Simulation summary

Co substituting for Ni (site 4 of 5) in WNi12Zn3 (space group P4/mmm) (8.33% Co) was studied in v2-sregTM, where its DOS near E_F (about ±0.4 eV) equals 0.829 states/eV per atom, its spin polarisation of the electronic states near the Fermi level equals -38.93 %, its total spin moment m_s of the cell equals 3.691 μB and its largest single-site spin moment (m_max) equals 0.760 μB.

Within LDA, a neutral vacant Bi site in tetragonal BiSn₂Ga₂ (space group I4/mmm) (cell size N_atoms = 25) is found to have a DOS near E_F (about ±0.4 eV) of 0.499 states/eV per atom.

trigonal AuNiBa₆ (space group P3̄1c) was studied in HSE06, where its DOS near E_F (about ±0.4 eV) equals 0.755 states/eV per atom.

Within PBEsol+SOC, ScZrGa4 (space group Imm2) is found to have a DOS near E_F (about ±0.4 eV) of 0.416 states/eV per atom.

Within PBEsol, monoclinic CuSrGe₂ (space group P2₁/m) is found to have a DOS near E_F (about ±0.4 eV) of 0.348 states/eV per atom.

monoclinic NbSe₂ (space group Cm) was studied in vdW-DF3-opt2, where its DOS near E_F (about ±0.4 eV) equals 0.748 states/eV per atom.

Within PBEsol, a Bi-on-Ti substitution in tetragonal Ti₄HfN₄ (space group I4/m) (1-in-16 replacement) is found to have a DOS near E_F (about ±0.4 eV) of 0.460 states/eV per atom.

Within r²SCAN, a neutral vacant Si site (site 1 of 2) in orthorhombic ordered Sn₀.₂Ge₀.₆Si₀.₂ (space group Imm2) (cell size N_atoms = 30) is found to have a DOS near E_F (about ±0.4 eV) of 0.185 states/eV per atom.

Within PBEsol, orthorhombic AgPt₅Ca₆ (space group Cmmm) is found to have a DOS near E_F (about ±0.4 eV) of 0.259 states/eV per atom, a G_VRH of 32.58 GPa, a modulus of elasticity (Hill average) of 85.25 GPa, a ν_VRH of 0.308, a v_L (polycrystal) of 3.649 km/s and a transverse wave speed c_T in a polycrystalline solid of 1.921 km/s.

Within r²SCAN, a Ge-on-As substitution in hexagonal Nb₃AsTe₃ (space group P6₃/m) (1-in-6 replacement) is found to have a DOS near E_F (about ±0.4 eV) of 0.410 states/eV per atom.

A Sb-on-Ge substitution (site 4 of 7) in orthorhombic SnGe₅ (space group Pmm2) (1-in-20 replacement) was studied in r²SCAN-L, where its DOS near E_F (about ±0.4 eV) equals 0.193 states/eV per atom.

orthorhombic Cu₇Co₅ (space group Cmmm) was studied in r²SCAN+rVV10, where its DOS near E_F (about ±0.4 eV) equals 0.607 states/eV per atom, its spin polarisation of the electronic states near the Fermi level equals -53.23 % and its largest single-site spin moment (m_max) equals 1.948 μB.

Within r²SCAN+SOC, In substituting for Al in V2Rh9Al (space group P4/mmm) (1 in 4) is found to have a DOS near E_F (about ±0.4 eV) of 0.767 states/eV per atom.

An Y-on-Ti substitution (site 3 of 3) in monoclinic Ti₆Ba₂O₁₃ (space group C2/m) (1-in-12 replacement) was studied in PBEsol, where its DOS near E_F (about ±0.4 eV) equals 0.293 states/eV per atom.

Within r²SCAN, a neutral vacant Ba site in tetragonal CuMgBaAs₂ (space group I4̄m2) (cell size N_atoms = 25) is found to have a DOS near E_F (about ±0.4 eV) of 0.546 states/eV per atom.

Within BLYP, monoclinic AgPt₂B (space group P2₁/m) is found to have a DOS near E_F (about ±0.4 eV) of 0.266 states/eV per atom.

Within revTPSS, a neutral Sn-on-Hf antisite defect in trigonal SnHfSe₂Te₂ (space group P3̄m1) (cell size N_atoms = 24) is found to have a DOS near E_F (about ±0.4 eV) of 0.229 states/eV per atom.

A Cd-on-Zn substitution in tetragonal InZnPt₂Sr (space group I4̄m2) (1-in-5 replacement) was studied in WC, where its DOS near E_F (about ±0.4 eV) equals 0.431 states/eV per atom.

In substituting for Zn in SrAgZnSi2 (space group I-4m2) (1 in 5) was studied in r²SCAN+rVV10, where its DOS near E_F (about ±0.4 eV) equals 0.204 states/eV per atom.

Within LDA, trigonal Ni₄LaB (space group P3̄1m) is found to have a DOS near E_F (about ±0.4 eV) of 0.573 states/eV per atom.

Ge substituting for Ni in Ti2Ni (space group Fd-3m) (1 in 8) was studied in HSE06, where its DOS near E_F (about ±0.4 eV) equals 0.555 states/eV per atom.

A neutral Pd vacancy in CoPdGe4 (space group R-3m) (24-atom cell) was studied in HSE06, where its DOS near E_F (about ±0.4 eV) equals 0.304 states/eV per atom.

Within HISS, tetragonal GaPd₄Ba₂Sb₃ (space group P4̄m2) is found to have a DOS near E_F (about ±0.4 eV) of 0.427 states/eV per atom.

Within BEEF-vdW, perovskite NiLiH₃ is found to have a DOS near E_F (about ±0.4 eV) of 0.166 states/eV per atom.

cubic MoNb₂Ti (space group Fm3̄m) was studied in PBEsol, where its DOS near E_F (about ±0.4 eV) equals 1.349 states/eV per atom.

Within LDA, orthorhombic Pt₂BaP (space group Fddd) is found to have a DOS near E_F (about ±0.4 eV) of 0.383 states/eV per atom.

Within HSE06, a neutral N vacancy (site 4 of 4) in TaNb4CN4 (space group I4mm) (50-atom cell) (remark: doubtful: the average over energy may be far from the value at the Fermi level itself, and can even change the other way) is found to have a DOS near E_F (about ±0.4 eV) of 0.291 states/eV per atom.

ScTiNi (space group Pnma) was studied in r²SCAN+rVV10, where its DOS near E_F (about ±0.4 eV) equals 0.723 states/eV per atom.

monoclinic ZnAgCuSr₂ (space group Cm) was studied in HSE06, where its DOS near E_F (about ±0.4 eV) equals 0.456 states/eV per atom, its G_VRH equals 14.50 GPa, its modulus of elasticity (Hill average) equals 37.21 GPa, its enthalpy of mixing ΔH_mix from the Immm end members Sr₂Cu₂Zn and Sr₂Ag₂Zn equals 7.207 meV per atom, its ν_VRH equals 0.283 and its v_L (polycrystal) equals 3.072 km/s.

A neutral vacant In site (next to 9 In and 3 Sn) in rhombohedral SnIn₅ (space group R32) (cell size N_atoms = 24) was studied in HSE06 (remark: doubtful), where its DOS near E_F (about ±0.4 eV) equals 0.489 states/eV per atom.

rhombohedral GaMn (space group R3̄m) was studied in HSE06, where its DOS near E_F (about ±0.4 eV) equals 0.402 states/eV per atom, its spin polarisation of the electronic states near the Fermi level equals -54.50 % and its largest single-site spin moment (m_max) equals 3.766 μB.

A neutral vacant Ag site in rhombohedral Ag₂Pt₃ (space group R3̄m) (cell size N_atoms = 35) was studied in r²SCAN, where its DOS near E_F (about ±0.4 eV) equals 0.796 states/eV per atom.